Q: What does r²SCAN+U give for Mo₃₁SiO₄₇N (P1)?
A: The theoretical band gap is 2.91 eV.

Q: What does r2SCAN give for IrMoO₆ (P2₁/c)?
A: The net magnetic moment is 0.00 μB per atom.

Task: estimate the HSE06 result for Li₂PbO₂ (I4/mmm).
Answer: theoretical least direct gap 2.74 eV and theoretical band gap with spin-orbit coupling 2.52 eV

Q: What does r²SCAN+rVV10 give for NaMg₂GaTe₄ (I4̄)?
A: The bulk modulus is 35 GPa.

Q: What does r²SCAN+rVV10 give for Bi₁₀MnTe₇ (P3̄m1)?
A: The shear modulus is 21 GPa and the Young's modulus is 52 GPa.

Q: What does r²SCAN+rVV10 give for silver orthomolybdate (Pnnm)?
A: The density is 6.86 g/cm³, the energy above competing phases is 8 meV/atom and the cohesive energy is 4.71 eV/atom.
Experimentally, Ag2MoO4 (Fd-3m) has a density of 6.18 g/cm³.

Q: What does r²SCAN+rVV10 give for KTiW₃Si₈N₁₆ (P6̄m2)?
A: The density is 5.21 g/cm³, the energy above competing phases is 26 meV/atom, the cohesive energy is 6.25 eV/atom and the states at Fermi level is 0.14 per eV per atom.

Q: What does HSE06 give for TaO(AsO₄) (Cmc2₁)?
A: The formation energy is -2.14 eV per atom.

Q: What does r2SCAN give for the (102) MgSc₆Hf(AsO₄)₈ surface (I4̄2m)?
A: The surface energy is 1.75 J/m².

Task: estimate the r2SCAN result for Cr₅Ge₃ (Cc).
Answer: density 6.69 g/cm³, energy above competing phases 11 meV/atom, cohesive energy 3.63 eV/atom and states at Fermi level 0.61 per eV per atom

Task: estimate the r2SCAN result for triclinic CaSi₂O₅.
Answer: bulk modulus 136 GPa
Experiment gives CaSi2O5 (titanite A2/a, C2/c) a bulk modulus of 178.2 GPa (isothermal, A2/a phase stable above about 0.2 GPa, K' fixed at 4, high-pressure X-ray diffraction).

Task: estimate the r²SCAN+U result for CaVO₂ (I4₁/amd).
Answer: theoretical least direct gap 2.79 eV